Computed values

formula; space group; case; functional; remark; result
Ge(100)-p(2×2) + 0.8 HF/nm², adsorbed on the bare buckled-dimer surface; -; cell area 1.28 nm²; r2SCAN+rVV10; -; "mean Bader charge before modification of surface Ge bonded to 1 F of the added atoms 0.10 e; final-state mean Bader charge of surface germanium bonded to 1 added F 0.68 e; average backbond length to Ge before the modification for surface Ge bound to 1 of the added F (intact backbonds only) 2.528 Å; average length of the unbroken Ge–Ge back bonds after surface modification, for surface Ge atoms with 1 added F attached 2.475 Å"
HCl-treated bixbyite Y2O3(111) (bare before treatment, 0.5 HCl/nm² adsorbed); -; cell area 1.94 nm²; r2SCAN+rVV10; from a provisional projection; "bond-averaged Cl-Y ICOHP for added Cl atoms with Y coordination number 3 -1.97 eV; ICOBI_avg (Cl–Y) for added Cl with 3 Cl–Y bonds 0.29"
amorphous In-Ga-Zn-O (In:Ga:Zn = 4:1:1); -; "O atom (bonded to 2 In and 1 Ga; 3.36 Å from the defect) at interstitial H (charge +1; as a hydroxyl; nearest metals Zn at 2.5 Å, In at 2.6 Å, Ga at 2.6 Å, In at 2.7 Å and In at 3.0 Å)"; LAK on r2SCAN geometries; "such values missed their lab check; a learned potential made the glass"; ¹⁷O quadrupolar coupling constant C_Q 4.39 MHz
Ir; Fm-3m; free-standing 0.77 nm thick (100) film, 4 atomic layers, 300 K, current along [001]; PBEsol + non-self-consistent spin-orbit coupling on rescaled r2SCAN geometries; not checked against measurements; "Sharvin conductance per width G_Sh/W at a Fermi-level offset of -0.2 eV 15.8 G₀/nm; Sharvin conductance per width G_Sh/W at a Fermi-level offset of -0.1 eV 16.8 G₀/nm; Sharvin conductance per width G_Sh/W at a Fermi-level offset of +0.1 eV 17.6 G₀/nm; Sharvin conductance per width G_Sh/W at a Fermi-level offset of +0.2 eV 15.9 G₀/nm"
clean CoSi2(111) with the surface stacking sequence Si/Co/Si; -; "surface Co atom (bonded to 7 Si, and to C of the adsorbate; 0.4 Å below the adsorbate-free surface's top heavy atom) beside intact adsorbed CF2, areal coverage of 0.91 per square nanometer"; RPBE ΔSCF on r2SCAN+rVV10 geometries; "its lab check passed, but had no case like this; at best metastable, as a reacted form is lower"; Co 2p3/2 BE shift from the substrate signal -0.04 eV
wurtzite AlN with Be on 8.33% of the cation sites and Hf on 8.33% of the cation sites; -; stress-free, one quasi-random Al40Be4Hf4N48 cell; DFT (LDA); not checked against measurements; "a lattice parameter 3.116 Å; lattice parameter c 4.909 Å"
non-crystalline In-Ga oxide of metal composition In:Ga = 1:1; -; In atom (bonded to 5 O at 2.08 to 2.23 Å), melt-quench model no. 2, without defects; HSE06 on r2SCAN geometries; "such values missed their lab check, which had only other elements; a learned potential made the glass"; ¹¹⁵In NMR quadrupolar coupling parameter C_Q -240 MHz
Hf impurity replacing Zr at the 180° DW on (110) in the polar o-phase (Pca2_1) of Hf0.5Zr0.5O2; -; with the tetragonal pattern reversed and the polar layers in register, cations ordered in planes that alternate along c, charge 0, defect at (0.5, 0, 0.5) of the non-polar parent's cell, one defect per 74 Å² of wall; PBEsol on r2SCAN+rVV10 geometries; not checked against measurements; "defect binding energy at the domain wall, where positive values favour binding 0.006 eV; absolute energy difference between the two domains 0.000 eV"
cluster of 4 Ir atoms on pristine, unpassivated wurtzite ZnO(10-10); -; -; r2SCAN+rVV10; "this method missed its lab check; reactions weren't searched for, so a lower one may exist"; ΔE (surface-bond-breaking vs lowest-energy intact configuration) -0.77 eV
amorphous InGaZnO4 quenched at 270 K/ps; -; "Zn atom (bonded to 4 O; 3.61 Å from the defect) at interstitial H (charge -1; as H on metal; nearest metals Ga at 1.6 Å, Ga at 2.0 Å, In at 2.6 Å, Zn at 3.5 Å and Zn at 3.5 Å)"; DFT-r2SCAN; "not checked against measurements; a learned potential made the glass; usually not the lowest form at this charge; without the cell's charged background, about 0.2 eV higher per unit of positive charge; with the core hole its sign may differ"; "initial-state contribution to the Zn 1s binding energy shift from the average over Zn atoms in the defect-free film -0.44 eV; initial-state contribution to the Zn 1s binding energy shift, referenced to the same atom with no defect present -0.11 eV"
all-amorphous Al2O3-on-In3GaZn2O8 stack; -; "O atom (bonded to 1 H at 1.00 Å, 1 Zn at 2.11 Å and 2 In at 2.17 to 2.21 Å; bonded to the added H; 7.3 Å into the amorphous In3GaZn2O8 from the interface) at an O vacancy with added 2 H (charge +2; 6.0 Å into the amorphous In3GaZn2O8 from the interface) in a stack"; r2SCAN ΔSCF on HSE06 geometries; "atoms' shifts narrowly missed their lab check; one small model of the interface; includes a wider rearrangement of the stack; the passivant doesn't stay bonded at the defect"; defect-induced shift in the O 1s binding energy of the same atom 2.77 eV
AlH(CH3)Cl on the Al/Rh-terminated (110) surface of RhAl; -; -; rev-vdW-DF2; -; "d_min(Al–Rh), adsorbate Al to surface Rh 2.51 Å; shortest bond between an Al atom of the adsorbate and an Al atom of the surface 2.85 Å; d_min(Cl–Al), adsorbate Cl to surface Al 2.49 Å; d_min(H–Rh), adsorbate H to surface Rh 1.65 Å; Al–C bond length in the adsorbate 1.96 Å; C–H bond length in the adsorbate 1.10 Å"
association of [Mn(H2O)6]²⁺ and NH3 yielding [Mn(NH3)(H2O)6]²⁺ in aqueous medium; -; -; ωB97M-V/C-PCM//B3LYP-D4 with no outer waters; the same calculation in ωB97M-V/SMD missed its lab check; log10 of the complex formation constant at 25 °C 1.4
gas-phase dissociation AuMe(NH3) → AuMe + NH3; -; -; ωB97M-V//ωB97X-D3(BJ); not checked against measurements; bond dissociation energy at 0 K 1.27 eV
gas-phase dissociation InMe(PH3)⁺ → InMe⁺ + PH3; -; -; ωB97M-V//ωB97X-D3(BJ); not checked against measurements; energy change on dissociation at 0 K 0.68 eV
one additional F atom incorporated in an amorphous TiN matrix; -; in one cell, at the highest saddle of the easiest endless path, with nearby atoms Ti 2.03, Ti 2.03, Ti 2.09, N 2.23 Å away; DFT-r2SCAN; "a learned potential made the glass; no mode is imaginary here, as the unstable one also moves the host"; "vibration frequency of the softest of the three fluorine modes in a static host 137 cm⁻¹; frozen-host F vibrational frequency ν_2 (second of three in ascending order) 434 cm⁻¹; wavenumber of the highest of three localised fluorine modes in a rigid host 523 cm⁻¹"
N2(ads) → 2 N(ads) on Mo(110) with 16.9 preadsorbed Si atoms per nm²; -; A = 1.12 nm²; r2SCAN+rVV10//rev-vdW-DF2; not checked against measurements; ΔE_rxn (species adsorbed separately) -1.76 eV
EtSH adsorbed on Si(100)-(2×1), with one F on each dimer atom; -; adsorbed as the whole molecule, 0.85 per square nanometre; r2SCAN+rVV10; not checked against measurements; adsorbate binding energy E_b (more negative = stronger binding) -0.46 eV
amorphous In-Ga-Zn oxide (In:Ga:Zn = 4:2:3); -; "O atom (neighbours Zn at 2.00 Å (which has 5 O), In at 2.10 Å (4 O), In at 2.30 Å (5 O), In at 2.31 Å (5 O); 2.6 Å from the defect) at an O vacancy (charge 0; the missing O was bonded to 1 In, 1 Ga and 1 Zn; nearest metals Ga at 1.6 Å, Zn at 1.7 Å, In at 2.3 Å, In at 3.0 Å and Zn at 3.1 Å), 1 eV broadening, energy scale calibrated to ZnO's measured peak"; r2SCAN with half a core hole; "not checked against measurements; a learned potential made the glass"; "O K-edge absorption cross section at the 1st of 4 peaks 1.40 Mb; peak absorption cross section at the oxygen K edge (2nd peak out of 4) 0.91 Mb; oxygen K-edge X-ray absorption cross section at peak 3 of 4 0.53 Mb; O K-edge NEXAFS peak height (absolute cross section, 4th of 4 peaks) 0.46 Mb"
amorphous In-Zn oxide (In:Zn = 5:1); -; "O atom (bonded to 3 In and 1 Zn; 3.67 Å from the defect) at interstitial H (charge +1; as a hydroxyl; nearest metals In at 2.6 Å, In at 2.7 Å, In at 2.9 Å, In at 3.0 Å and In at 3.2 Å)"; DFT-r2SCAN; "not checked against measurements; a learned potential made the glass; without the cell's charged background, about 0.2 eV higher per unit of positive charge; with the core hole its sign may differ"; "initial-state contribution to the O 1s binding energy shift from the average over O atoms in the defect-free film 0.25 eV; initial-state contribution to the O 1s binding energy shift, referenced to the same atom with no defect present 0.39 eV"
MoSi2; I4/mmm; slip by [100] on (011), between atomic planes 1.00 Å apart, under 3% tensile strain along the plane's normal, counting the work against that constant stress; LDA on r2SCAN geometries; not checked against measurements; γ_usf with in-plane atomic positions held fixed and relaxation along the plane normal 1604 mJ/m²
gaseous VF3; -; name: vanadium trifluoride; binary-encounter-Bethe (BEB) theory on Hartree-Fock orbitals with an ωB97M-V threshold; "not checked against measurements; Hartree-Fock's electronic state may differ from DFT's"; "⟨σ_ion v⟩ for Maxwellian electrons at kT_e = 2 eV 2e-17 m³/s; ⟨σ_ion v⟩ for Maxwellian electrons at kT_e = 3 eV 2.5e-16 m³/s; ⟨σ_ion v⟩ for Maxwellian electrons at kT_e = 5 eV 2.7e-15 m³/s; ⟨σ_ion v⟩ for Maxwellian electrons at kT_e = 10 eV 2.2e-14 m³/s"
the reaction AlH2(iPr-amd)* → AlH2* + iPr-amd* on Al/Ni-terminated NiAl(110); -; iPr-amd: N,N'-diisopropylacetamidinate; r2SCAN+rVV10//rev-vdW-DF2; this method puts whole depositions too far uphill; ΔE_rxn (species adsorbed separately) 0.98 eV
Ru; P6_3/mmc; random distribution of P on the Ru sublattice, 12.0 defects per 100 lattice sites, static lattice, directionally averaged; LDA + Kubo-Greenwood on PBEsol geometries; not checked against measurements; "residual resistivity ρ_0 80.9 μΩ-cm; specific residual resistivity of the defects ρ_0/c 6.8 μΩ cm per % of sites"